Simulation summary

According to harmonic transition-state theory on optB88-vdW//rev-vdW-DF2, the decomposition of chemisorbed or physisorbed AlClI to surface-bound AlCl and I on Al/Rh-terminated RhAl(110) (remark: the same calculation in rev-vdW-DF2 missed its lab check on barriers; DFT didn't follow the whole path) has a log10 of the site-normalized backward rate constant in s⁻¹ at unit coverages, 300 °C of 6.8.

At the harmonic transition-state theory on rev-vdW-DF2 level, the splitting of surface-bound SiHOCH(CH2N(CH3)2)(CH3) into surface-bound SiOCH(CH2N(CH3)2)(CH3) and one hydrogen adatom on the NiSi(111) face terminated by both nickel and silicon (remark: this method missed its lab check on barriers; the saddle has no imaginary mode on a rigid slab) shows a log10 of the site-normalized backward rate constant in s⁻¹ at unit coverages, 300 °C of 1.7.

According to harmonic transition-state theory on RPBE//rev-vdW-DF2, the reaction SiI3N(C(CH3)(NCH3))(CH3)* → SiI2N(C(CH3)(NCH3))(CH3)* + I* on Si-terminated NiSi2(111) has a log10 of the site-normalized backward rate constant in s⁻¹ at unit coverages, 300 °C of 1.4 and a log10 of the reaction probability per gas-surface collision at 300 °C of -17.8.

According to harmonic transition-state theory on rev-vdW-DF2, the reaction CH* → C* + H* on Al/Sc-terminated Al3Sc(111) (remark: this method missed its lab check on barriers; an adsorbed atom has sunk below the surface) has a log10 of the site-normalized backward rate constant in s⁻¹ at unit coverages, 300 °C of -2.3.

At the harmonic transition-state theory on RPBE//rev-vdW-DF2 level, the surface step AlH(CH3)2Br* + TiBr3* → Al(CH3)2Br* + TiHBr3* on the aluminum-terminated (110) face of Al3Ti (remark: an adsorbate has partly split; the path may rise further; only an estimate, as no saddle converged; further bonds break past the saddle) shows a log10 of the site-normalized backward rate constant in s⁻¹ at unit coverages, 300 °C of 4.8.

According to harmonic transition-state theory on rev-vdW-DF2, Co(PF3)3(ads) → Co(PF3)2(ads) + PF3(ads) on mixed-terminated (Co/Si) CoSi(100) (remark: this method missed its lab check on barriers; a bond is so stretched that an adsorbate may be little more than its pieces; no saddle, as the path falls straight to the products) has a log10 of the site-normalized backward rate constant in s⁻¹ at unit coverages, 300 °C of 0.7.

At the harmonic transition-state theory on rev-vdW-DF2 level, the reaction RuH(PF2)(PF3)2* → RuH(PF3)2* + PF2* on Ru(0001) (remark: this method missed its lab check on barriers; a bond is so stretched that an adsorbate may be little more than its pieces; a ligand is bound by another atom than usual; the saddle has no imaginary mode on a rigid slab; an earlier saddle may be higher) shows a log10 of the site-normalized backward rate constant in s⁻¹ at unit coverages, 300 °C of 8.9.

At the harmonic transition-state theory on RPBE//rev-vdW-DF2 level, WO2Cl* → WOCl* + O* on the Si-terminated tetragonal WSi2(112) surface (remark: the surface itself rearranges; the saddle has no imaginary mode on a rigid slab) shows a log10 of the site-normalized backward rate constant in s⁻¹ at unit coverages, 300 °C of 2.7.